HSE06 hybrid DFT predicts that MgZn2Se3 (I-4m2) has a calculated smallest direct gap of 2.678 eV.

PET-OMat-S (machine-learned potential) predicts that the point defect Se_S in Sc4InS2 (P2_1/m) (1 in 8) has an energy of substitution of 0.77 eV.

HISS gives the point defect O_F in a sheet of CuF3 (1 in 24) (remark: doubtful) an ionization energy of 12.19 eV.

PET-OMAD-S (machine-learned potential) predicts that Mg3CdZnS3Se2 (Cm) has an isotropic aggregate VS of 2.225 km s⁻¹ and a ΘD (elastic) of 260.0 K.

rev-vdW-DF2 gives WReTe4 (P-1) a volume of 26.0 A^3/atom.

r2SCAN meta-GGA gives LaPd2Ga (P6_3/mmc) a volume of 20.6 A^3/atom.

HSE06 hybrid DFT gives CaPb2O5 (P-1) a calculated energy gap of 1.59 eV.

HSE06 hybrid DFT gives the point defect P_S (next to 4 Pb and 2 Sn) in Pb7SnS6Se2 (P2/m) (1 in 12) a calculated largest gap near EF of 0.371 eV and a calculated highest occupied to lowest unoccupied eigenvalue gap of 0.000 eV.

PET-MAD-S 1.6 (machine-learned potential) predicts that a neutral Te-on-Sb antisite in Ag2SnSbTe4 (P2/m) (32-atom cell, from the pure elements) has a defect formation energy of 0.60 eV.

HSEsol gives the point defect P_Sb^0 (site 4 of 7) in In4Ga4PSb7 (Pm) (32-atom cell) a calculated largest gap near EF of 0.218 eV and a calculated highest occupied to lowest unoccupied eigenvalue gap of 0.218 eV.

r2SCAN+rVV10 predicts that the (111) facet of Cs2MnBr6 (Fm-3m) (12.2 Å film) has a magnetization M of 0.33 Bohr magnetons per atom.

HSE06+D3(BJ) gives V2MoSe6 (P-1) an electronic DOS in a window of about ±0.4 eV centered on the Fermi energy of 0.226 states/eV per atom.